hybrid DFT (HSE06) predicts that a nitrogen substitutional on oxygen next to a nitrogen substitutional on oxygen in hexagonal lanthana in P-3m1 (charge +1, spin 1/2, on the O site with 6 La at a mean 2.73 Å and the O site with 4 La at a mean 2.39 Å, about Cs symmetry, nucleus: La with 6 O at 2.33 to 2.73 Å and 1 N at 2.91 Å, 2.91 Å from the atom with the most spin, mean of 2 alike) (remark: this charge is never the stable one; the isotropic part lacks core polarization) has a ¹³⁹La A-tensor principal component (smallest in magnitude) of -2.94 MHz, a middle eigenvalue of the ¹³⁹La hyperfine interaction tensor (ordered by absolute value) of 3.60 MHz and a principal ¹³⁹La hyperfine coupling of largest magnitude of -4.96 MHz.